Calculations on an O atom (neighbours Ga at 1.85 Å (which has 5 O), Ga at 1.85 Å (5 O), In at 2.07 Å (5 O); 3.45 Å from the defect) at interstitial H (charge -1; as H on metal; nearest metals In at 1.8 Å, Ga at 2.2 Å, Ga at 2.5 Å, Ga at 2.7 Å and In at 2.8 Å) in amorphous 1:4:1 indium-gallium-zinc oxide with HSE06 on r2SCAN geometries (remark: such values missed their lab check; a learned potential made the glass; usually not the lowest form at this charge; includes a lasting rearrangement of the glass) yield a ¹⁷O quadrupolar coupling constant C_Q of 4.87 MHz and an asymmetry parameter η of the electric field gradient tensor of 0.62.
With PBEsol on r2SCAN+rVV10 geometries, we obtain for a free-standing (-111) film of 6 cation layers cut from monoclinic (P21/c) Hf0.5Zr0.5O2 (Hf and Zr in alternate planes, bare, doped with 1 Ba for Hf and 1 O vacancy per 44 Å² cell, dopants in the middle layers) (remark: not checked against measurements) an incorporation energy per Ba dopant from rocksalt BaO, with monoclinic HfO2 as by-product of 1.746 eV per Ba and an absolute difference in vacuum-level step between the doped and undoped films of 0.23 eV.
Calculations on a complex of Mg incorporated on the Al sublattice and N incorporated on the O sublattice in α-Al2O3 [R-3c, #167] (charge +3, spin 1/2, about C1 symmetry, nucleus: O with 3 Al at 1.83 to 1.90 Å and 1 Mg at 1.89 Å, 2.68 Å from the atom with the most spin) with DD-PBE0 on HSE06 geometries yield an isotropic ¹⁷O hyperfine constant A_iso of -2.36 MHz, an anisotropic ¹⁷O hyperfine coupling constant b (A∥ = a + 2b) of -1.87 MHz, a C_Q(¹⁷O) of -2.30 MHz and a N↑ − N↓ in the atom's Voronoi cell of 0.008 electrons.
Calculations on vanadium incorporated on the Si sublattice in beta-Si3N4 (defect charge -1, total spin 1, approximate point group Cs) with PBEsol on HSE06 geometries yield a total spin population on the N atoms of 0.19 electrons, a total spin population on the Si atoms of 0.10 electrons and a total spin population on the V atoms of 1.71 electrons.
Calculations on Fe_Si at the 60° perfect dislocation in cubic Si [Fd-3m, #227] (Burgers vector 1/2⟨110⟩, line along ⟨110⟩, glide plane (111), core structure: glide set, with a 5/7 ring and its core atoms paired along the line, one defect per 15.4 Å of line) with DFT (r2SCAN) yield a nearest-neighbour distance of Fe in the bulk, charge state -1 of 2.37 Å, a net charge on the iron atom from Löwdin population analysis, for the bulk defect with total charge -1 of 0.96 e and a Hirshfeld magnetic moment of Fe in the bulk in charge state -1 of 3.45 μ_B.
Calculations on K incorporated on the La sublattice in A-La2O3 with DD-RSH-CAM (remark: this charge state isn't settled) yield a distance between K and its nearest neighbor O in the +2 charge state of 2.44 Å, a K displacement from the ideal lattice site, charge state +2 of 0.27 Å, a distance between K and its nearest neighbor O in the 0 charge state of 2.43 Å, a K displacement from the ideal lattice site, charge state 0 of 0.25 Å, a distance between K and its nearest neighbor O in the -2 charge state of 2.57 Å and a K displacement from the ideal lattice site, charge state -2 of 0.07 Å.
Calculations on the reactant complex of the gas-phase oxygen transfer Rh(hfac)(CO) + N2O → RhO(hfac)(CO) + N2 (singlet; hfac: hexafluoroacetylacetonate) with r2SCAN-D4//ωB97X-D3(BJ) (remark: not checked against measurements) yield a relative enthalpy at 298 K (vs. separated reactants) of -118.1 kJ/mol.
With r2SCAN+rVV10, we obtain for SiH2(NHtBu)2 adsorbed on bare Cu2O(111) (adsorbed without dissociation, 0.81/nm²) (remark: at best metastable, as a reacted form is lower in r2SCAN+rVV10) a deformation energy of the surface of 0.60 eV, an adsorbate contribution to the deformation energy of 0.36 eV, an interaction term of the adsorption energy, with adsorbate and surface in their deformed geometries of -3.01 eV and a non-local van der Waals contribution to the adsorption energy of -0.82 eV.
Calculations on the etch step (*O)3SiF + HF(g) → (*O)2SiF2 + *OH (HF breaking the Si-O back bond, with a neighbouring group of the surface as the proton's relay) on amorphous SiO2 with 1.4 free OH per nm² (at the Si that starts bonded to F at 1.58, O at 1.63, O at 1.63 and O at 1.65 Å, whose 1.63 Å bond breaks, 1.45 nm² cell) with HSE06-D3(BJ)//r2SCAN+rVV10 with a ωB97M-V cluster correction (remark: r2SCAN+rVV10 missed its lab check on barriers; one patch of a glass that a learned potential made; one site of one small amorphous model; other bonds change too; the surface is metastable, as it has a lower form) yield an E_act (adsorbed reactants → TS) of 1.77 eV, a ΔE‡ measured from the separated reactants of 1.21 eV and a reverse barrier of 2.46 eV.
Calculations on the gas-phase silylation reaction ReCl5 + SiHCl3 → Re(SiCl3)Cl4 + HCl with PBE0-D3(BJ)//ωB97X-D3(BJ) (remark: not checked against measurements; strong spin-orbit coupling is left out) yield a H(TS) − H(separated reactants) at 298 K on the triplet (S = 1) surface of 105.0 kJ/mol.
Calculations on an O atom (bonded to 3 Ga; 2.59 Å from the defect) at interstitial H (charge -1; as H on metal; nearest metals Ga at 1.8 Å, In at 2.0 Å, In at 2.7 Å, Ga at 3.2 Å and In at 3.4 Å) in amorphous In-Ga oxide (In:Ga = 1:2) with LAK on r2SCAN geometries (remark: such values missed their lab check; a learned potential made the glass; usually not the lowest form at this charge) yield a ¹⁷O quadrupolar coupling constant C_Q of 4.11 MHz.
With BEEF-vdW on rescaled rev-vdW-DF2 geometries, we obtain for the Al-terminated RuAl(100) surface with one Al atom at 5.8 Å depth replaced by Sc (remark: the same calculation in rev-vdW-DF2 missed its lab check on pure metals) an E_sub (Sc replacing Al, solid Sc and Al as references) of 0.25 eV.
With DD-PBE0 on HSE06 geometries, we obtain for a complex of Al incorporated on the Hf sublattice and the H interstitial in orthorhombic HfO2 [Pca21, #29] (charge +1, spin 1/2, about C1 symmetry, nucleus: H with 1 O at 0.98 Å and 1 Hf at 2.45 Å, part of the defect, 3.33 Å from the atom with the most spin) (remark: a lower, rearranged state exists; the electron may be partly the host's own) an isotropic ¹H HFCC a_iso of 0.33 MHz, a ¹H dipolar hyperfine coupling T (A∥ = a_iso + 2T) of 1.92 MHz and a N↑ − N↓ in the atom's Voronoi cell of 0.002 electrons.
Calculations on an O atom (neighbours Ga at 1.93 Å (which has 5 O), In at 2.05 Å (5 O), In at 2.17 Å (6 O)) in amorphous In-Ga oxide (In:Ga = 1:1) (defect-free, quenched sample 7, 1 eV broadening, energy scale calibrated to ZnO's measured peak) with r2SCAN with half a core hole (remark: such values missed their lab check; a learned potential made the glass) yield an oxygen K-edge XAS onset (0.25 Mb cross-section threshold) of 531.05 eV, a normalized first moment of the O K-edge XAS spectrum over 528–548 eV of 538.61 eV, an O K-edge XANES peak energy (peak 1 of 4) of 533.1 eV, an O K-edge XAS peak position (peak 2 of 4) of 538.4 eV, an energy of the 3rd of 4 peaks in the O K-edge XAS spectrum of 540.7 eV and an O K-edge NEXAFS peak position (4th of 4) of 546.4 eV.
Calculations on the Co interstitial in zinc blende SiGe [F-43m, #216] (an ordered alloy, charge +1, spin 1, about Td symmetry, nucleus: Co with 4 Si at 2.45 to 2.46 Å and 6 Ge at 2.80 to 2.81 Å, part of the defect and with the most spin) with DD-PBE0 on HSE06 geometries yield a N↑ − N↓ in the atom's Voronoi cell of 1.646 electrons.
With HSE06-D3(BJ)//r2SCAN+rVV10, we obtain for the ligand transfer F* + Hacac → acac* + HF, which hands acac to a top Ga atom (originally bonded to 5 F) on a-GaF3 (cell area 1.39 nm²) (remark: r2SCAN+rVV10 missed its lab check on barriers; a lower path may exist; one site of one small amorphous model) an E(TS) − E(adsorbed state) of 0.90 eV, an energy of the TS referenced to the separated reactants of -0.55 eV and a reverse barrier from an intermediate of 0.42 eV.
With DFT (r2SCAN), we obtain for interstitial C paired with Ta substituting for Mo in cubic Mo [Im-3m, #229] (108-site supercell, pair separation 1.99 Å, 4 common host neighbors, C coordinated by 5 Mo) a relaxation volume difference ΔΩ_rel (pair minus sum of isolated defects) of 0.3 Å3, a maximum displacement d_max of the host atoms of 0.39 Å, a QTAIM atomic charge q(Ta) of 0.79 e, a shortest Ta-Mo interatomic distance of 2.64 Å, a displacement of Ta from the ideal lattice site of 0.37 Å and a QTAIM atomic charge q(C) of -1.56 e.
Calculations on a C atom (bonded to H and 2 C, and to Ga of the surface) of intact adsorbed Pt(MeCp)Me3 on clean GaN(10-10) surface (adsorbate coverage of 1.01 per nm²) with PBEsol ΔSCF on r2SCAN+rVV10 geometries (remark: not checked against measurements; partly dissociated, with a bond stretched by over 18%; at best metastable, as a reacted form is lower) yield a core-level C 1s binding-energy shift (relative to C bonded to H, 2 C and Pt in gaseous Pt(MeCp)Me3, 1.41, 1.43 and 2.33 Å from its heavy neighbours) of -1.24 eV.
Calculations on a rearranged form of bare monoclinic ZrO2(001), after replacing 0.9 O per nm² by S (1.07 nm² cell) with r2SCAN+rVV10 yield a mean Bader charge of added S bonded to 3 Zr of -1.24 e and an average S–Zr bond length of added S bonded to 3 Zr of 2.729 Å.
Calculations on Ce on Ga's site in beta-Ga2O3 [C2/m] (octahedral Ga site, charge +1, no free-carrier scattering, 1e20 defects/cm³, averaged over directions) with HSE06 (partly with r2SCAN force constants) + T-matrix and Boltzmann transport (remark: the same calculation in r2SCAN missed its lab check on dopants that give free carriers) yield a lattice thermal conductivity at 300 K with defect scattering from the mass difference only of 15.1 W m-1 K-1.
With HSE06 on r2SCAN geometries, we obtain for an O atom (bonded to 2 In and 1 Zn; 3.19 Å from the defect) at an O vacancy holding one H (charge +1; as H on metal; the missing O was bonded to 2 In and 2 Zn; nearest metals Zn at 1.8 Å, In at 2.2 Å, In at 2.2 Å, Zn at 2.9 Å and Zn at 3.5 Å) in amorphous In-Ga-Zn oxide (In:Ga:Zn = 5:1:3) (remark: such values missed their lab check; a learned potential made the glass) a ¹⁷O quadrupolar coupling constant C_Q of 5.45 MHz.
Calculations on the exchange reaction GaH(CH3)2(g) + BH3(g) → GaH2(CH3)(g) + BH2CH3(g) with ωB97X-D3(BJ) yield an entropy of reaction at 298 K and 1 bar of 17.0 J/(mol K) and a ZPE correction to ΔH_rxn of 1.0 kJ/mol.
Calculations on gaseous AsMe2(tBu) (name: (tert-butyl)dimethylarsine) with binary-encounter-Bethe (BEB) theory on Hartree-Fock orbitals with an ωB97M-V threshold (remark: not checked against measurements) yield a total ionisation cross section σ_ion for 10 eV electrons of 0.497 Å², a total ionisation cross section σ_ion for 12 eV electrons of 1.23 Å², a total ionisation cross section σ_ion for 15 eV electrons of 2.97 Å², a total ionisation cross section σ_ion for 20 eV electrons of 7.57 Å², a total ionisation cross section σ_ion for 30 eV electrons of 14.3 Å² and a total ionisation cross section σ_ion for 50 eV electrons of 19.6 Å².
With LAK on r2SCAN geometries, we obtain for an O atom (bonded to 3 In at 2.06 to 2.13 Å) in a-In-Zn-O (cation ratio In:Zn = 5:1) (quenched structure 6, no defects) (remark: such values missed their lab check; a learned potential made the glass) a ¹⁷O quadrupolar coupling constant C_Q of 3.54 MHz.
Calculations on the sublimation K4(OSiMe3)4(s) → K4(OSiMe3)4(g) (crystalline molecular solid, F-43c symmetry, primitive-cell Z = 2) with rev-vdW-DF2 (remark: this method missed its lab check on differences between like compounds; probably too high, as the crystal has no thermal expansion or disorder) yield a Δ_subS at 298 K and 1 bar of 321 J/(mol K).
With LDA on r2SCAN+rVV10 geometries, we obtain for a vacuum-separated HfO2 (-111) slab containing 6 cation layers and constructed from the monoclinic structure (space group P21/c) (clean surfaces, 1 Be substituting for Hf and 1 O vacancy per 44 Å² cell, dopants in the subsurface (second) cation layer) (remark: not checked against measurements; includes a move of the O vacancy to the surface) a solution energy per Be, taking up wurtzite BeO and giving off monoclinic HfO2 of 2.578 eV per Be and a doping-induced shift of the dopant-side vacuum level relative to the far-side vacuum level of -0.28 eV.
With transition-state theory on HSE06-D3(BJ)//r2SCAN+rVV10, we obtain for the ligand transfer O* + COF2 → O-COF* + F*, which hands F to a top Y atom (originally bonded to 5 O) on bare bixbyite Y2O3(111) (1.94 nm² cell) (remark: not checked against measurements; a higher saddle may lie on the way; the saddle covers only a later part of the step) a lg(k/s⁻¹) at 150 °C, reactant already adsorbed of 3.7, a lg(k/s⁻¹) at 250 °C, reactant already adsorbed of 5.6 and a lg(k/s⁻¹) at 350 °C, reactant already adsorbed of 6.9.
With transition-state theory on r2SCAN+rVV10, we obtain for the reaction AsH2C(CH3)3(g) → AsHC(CH3)3* + H* (dissociative adsorption; AsHC(CH3)3 goes to the Ge atom and H to the Sn atom) at neighbouring atoms of two dimers in one row (bare Ge and bare Sn) on clean Ge(001) 2×1 (surface supercell of 2.56 nm²) (remark: this method missed its lab check on barriers) a common logarithm of the rate constant in s⁻¹ for the adsorbed reactant to cross the barrier at 300 °C of 6.9, a common logarithm of the rate constant in s⁻¹ for the adsorbed reactant to cross the barrier at 400 °C of 7.7 and a common logarithm of the rate constant in s⁻¹ for the adsorbed reactant to cross the barrier at 500 °C of 8.4.
Calculations on the etch step (*Ge)(*GeH)2GeCl + HF(g) → (*Ge)(*GeH)GeClF + *GeH2 (HF breaking the Ge-Ge chain bond) on (110)-oriented germanium in which every top surface atom carries one H atom (in-plane cell area of 1.36 nm²) with rev-vdW-DF2//r2SCAN+rVV10 (remark: not checked against measurements) yield an energy of adsorption before reaction (negative = favourable) of -0.31 eV, a relative energy of the product (separated reactants = 0) of 0.98 eV and an E(product) − E(separated reactants) at the best site found of 0.87 eV.
Calculations on crystalline InAlP2 (P-4m2) with 6.8×10²⁰ cm⁻³ of Mg impurities at 6.25% In-site occupancy (ordered alloy supercell, periodic charge-neutral doping, pristine r2SCAN lattice constants, SOC not included) with DFT (r2SCAN) (remark: the same calculation in HSE06 missed its lab check) yield a calculated change in E_g with doping (host-like valence edge to host-like conduction edge) of 0.019 eV.
With ωB97M-V/SMD//B3LYP-D4, we obtain for the silicon nitride wet-etch step in which aqueous H3O⁺ breaks the Si-N bond of the model cluster Si(OH)3-NHSiH3 by acid hydrolysis (associative pathway, 4 additional explicit waters, etchant concentration 1 mol/L) (remark: this method missed its lab check) a ΔE_el(separated reactants → product complex) of -103.1 kJ/mol.
Calculations on the homogeneous gas-phase protolytic reaction between GeCl4 and CH3SH producing GeCl3SCH3 and HCl with PBE0-D3(BJ)//ωB97X-D3(BJ) (remark: the same calculation in ωB97M-V missed its lab check on activation energies) yield a singlet TS enthalpy relative to isolated reactants (T = 298 K) of 75.8 kJ/mol.